formula; case; method; remark; result
initially clean rutile TiO2(110) with 7.8 adsorbed HBr molecules per nm²; 1.15 nm² cell; r2SCAN+rVV10; "from a provisional projection; sensitive to the slab's thickness"; "mean ICOHP in the starting surface of the oxygen–titanium back bonds that remain intact, surface O subsequently bonded to 1 added H -6.06 eV; ⟨ICOHP⟩ of intact O–Ti backbonds, after modification, surface O with 1 added H -3.97 eV"
H/TiN(100) with 11.2 H atoms nm⁻² adsorbed on the originally clean surface; 0.71 nm² cell; r2SCAN+rVV10; "a rebuilt layer, which a real surface needn't reach; from a provisional projection"; "mean ICOHP in the starting surface of the nitrogen–titanium back bonds that remain intact, surface N subsequently bonded to 2 added H -3.39 eV; ⟨ICOHP⟩ of intact N–Ti backbonds, after modification, surface N with 2 added H -3.21 eV"